Calculations on Mn3Fe5 in Pmm2 with PBEsol+DMFT yield a largest paramagnetic-state d-shell local moment at long times of 0.337 μ_B, a maximum equal-time d-shell moment of 2.055 μ_B and a m*/m_band of 1.505. Calculations on Ca2MgRh3 (10-10) in P6_3/mmc, #194 (4.7 Å slab) with r2SCAN meta-GGA yield an E_surf of 1.21 J m⁻². Calculations on a (110) film of Pd3Te (about 14 Å thick, with Pt for the outermost Pd) with DFT (PBEsol) (remark: doubtful: the cells may differ in a second way, such as a distortion that only some of them made, so their differences needn't come from the stated change) yield an average nearest-neighbor distance ⟨dNN⟩ of 2.622 Å, a vertical distance between the top and bottom atoms of 12.74 Å and a shortest interatomic distance between a substituted site and the remainder of the film of 2.678 Å. With DFT (PBEsol), we obtain for a neutral Te vacancy in a sheet of Li2TeI6 (63-atom cell) a total magnetization of the cell of 2 μ_B and a maximum local spin moment of 0.235 μ_B. With DFT-LDA, we obtain for a neutral phosphorus vacancy (next to 3 Ga and 1 In) in InGa2P3 in P2, #3 (24-atom host supercell) (remark: doubtful) a total magnetization of the cell of 0.130 μ_B and a maximum local spin moment of 0.032 μ_B. Calculations on a neutral germanium vacancy in Si3C2Ge in P-4m2, #115 (48-atom host supercell) with DFT (PBEsol) (remark: doubtful) yield a density of electronic states g(E) within roughly 0.4 eV on either side of the Fermi level of 0.188 states/eV per atom. With DFT-LDA, we obtain for Nb6TaMo in Cmcm, #63 a density of electronic states g(E) within roughly 0.4 eV on either side of the Fermi level of 1.260 states/eV per atom. Calculations on MgNbCo2 (110) in P4/mmm, #123 (8.6 Å slab) with HSE06 hybrid DFT yield a density of electronic states g(E) within roughly 0.2 eV on either side of the Fermi level of 0.438 states/eV per atom, a spin polarization ratio near the Fermi energy of -9.42 % and a maximum local spin moment of 1.647 μ_B. With HSE06 hybrid DFT, we obtain for LiTiPtAl in P4/nmm, #129 a density of electronic states g(E) within roughly 0.4 eV on either side of the Fermi level of 0.348 states/eV per atom. With r2SCAN+D3(BJ)-ATM+SOC, we obtain for Ba2SrCa (110) in P4mm, #99 (10.1 Å slab) a density of electronic states g(E) within roughly 0.2 eV on either side of the Fermi level of 1.385 states/eV per atom. With DFT (PBEsol), we obtain for a neutral aluminum vacancy in MgPt2Al in P4/mmm, #123 (relative to the pure elements, supercell of 32 atoms) a formation energy E_f of 2.05 eV. With r2SCAN meta-GGA, we obtain for a (010) film of La3Bi7 (≈13 Å thick, Bi → Sb substitution at the outermost Bi sites) a calculated band gap of 0.00 eV.